Calculations on a substitutional Mn dopant in Si (charge 0, spin 3/2, about C3v symmetry, nucleus: Mn with 4 Si at 2.42 to 2.48 Å, part of the defect and with the most spin) with PBEsol on HSE06 geometries (remark: transition-metal guests' couplings missed their lab check; may be spin-contaminated; the orbital term is left out, and may be large) yield an isotropic hyperfine constant a of ⁵⁵Mn of -32.0 MHz and a ⁵⁵Mn anisotropic hyperfine coupling b (A∥ = a + 2b) of 13.6 MHz. With DD-PBE0 on HSE06 geometries, we obtain for Mn on Zn's site in wurtzite ZnO (space group P63mc) (charge +2, spin 3/2, about Cs symmetry, nucleus: Mn with 4 O at 1.77 to 1.82 Å, part of the defect and with the most spin) (remark: transition-metal guests' couplings missed their lab check; the orbital term is left out, and may be large) an isotropic hyperfine constant a of ⁵⁵Mn of -110 MHz and a ⁵⁵Mn anisotropic hyperfine coupling b (A∥ = a + 2b) of -27.6 MHz. Calculations on a Mn-for-Hf substitution in monoclinic HfO2 (space group P21/c, No. 14) (charge -2, spin 5/2, about C1 symmetry, nucleus: Mn with 7 O at 2.09 to 2.44 Å, part of the defect and with the most spin) with r²SCAN on HSE06 geometries (remark: transition-metal guests' couplings missed their lab check; the orbital term is left out, and may be large) yield an isotropic hyperfine constant a of ⁵⁵Mn of -140 MHz and a ⁵⁵Mn anisotropic hyperfine coupling b (A∥ = a + 2b) of -0.77 MHz. Calculations on a Mn-for-Ga substitution in GaN (charge +2, spin 1, about C3v symmetry, nucleus: Mn with 4 N at 1.81 Å, part of the defect and with the most spin) with r²SCAN on HSE06 geometries (remark: transition-metal guests' couplings missed their lab check; the orbital term is left out, and may be large) yield an isotropic hyperfine constant a of ⁵⁵Mn of -57.0 MHz and a ⁵⁵Mn anisotropic hyperfine coupling b (A∥ = a + 2b) of 2.42 MHz. Calculations on a Mn-for-In substitution in bixbyite In2O3 (space group Ia-3, No. 206) (charge 0, spin 2, on the In site with 6 O at a mean 2.19 Å, about C2 symmetry, nucleus: Mn with 6 O at 1.93 to 2.30 Å, part of the defect and with the most spin) with HSE06 hybrid DFT (remark: transition-metal guests' couplings missed their lab check; the orbital term is left out, and may be large) yield an isotropic hyperfine constant a of ⁵⁵Mn of -101 MHz and a ⁵⁵Mn anisotropic hyperfine coupling b (A∥ = a + 2b) of 28.8 MHz. Calculations on a Mn-for-Si substitution in 4H-SiC (4H polytype, charge -2, spin 5/2, on the hexagonal site of Si, about C3v symmetry, nucleus: Mn with 4 C at 2.06 to 2.07 Å, part of the defect and with the most spin) with r²SCAN on HSE06 geometries (remark: transition-metal guests' couplings missed their lab check; the orbital term is left out, and may be large) yield an isotropic hyperfine constant a of ⁵⁵Mn of -40.4 MHz and a ⁵⁵Mn anisotropic hyperfine coupling b (A∥ = a + 2b) of -0.38 MHz. With HSE06 hybrid DFT, we obtain for a Mn-for-Si substitution in β-Si3N4 (space group P63/m, No. 176) (charge -1, spin 2, about Cs symmetry, nucleus: Mn with 4 N at 1.85 to 1.93 Å, part of the defect and with the most spin) (remark: transition-metal guests' couplings missed their lab check; the orbital term is left out, and may be large) an isotropic hyperfine constant a of ⁵⁵Mn of -106 MHz and a ⁵⁵Mn anisotropic hyperfine coupling b (A∥ = a + 2b) of -29.7 MHz. With HSE06 hybrid DFT, we obtain for Mn on Ga's site in β-Ga2O3 (space group C2/m) (charge +1, spin 3/2, on the Ga site with 6 O at a mean 2.00 Å, about Cs symmetry, nucleus: Mn with 6 O at 1.87 to 1.97 Å, part of the defect and with the most spin) (remark: transition-metal guests' couplings missed their lab check; the orbital term is left out, and may be large) an isotropic hyperfine constant a of ⁵⁵Mn of -123 MHz and a ⁵⁵Mn anisotropic hyperfine coupling b (A∥ = a + 2b) of 3.96 MHz.